When an orthorhombic Rh2Si(110) slab (Pnma) (outer planes as cut: Rh/Rh/Si/Si at depths of 0.0/0.4/0.6/0.8 Å, axes: 5.5 × 3.9 × 7.4 Å) is calculated with RPBE//rev-vdW-DF2 (remark: not checked against measurements), the work function is 4.48 eV.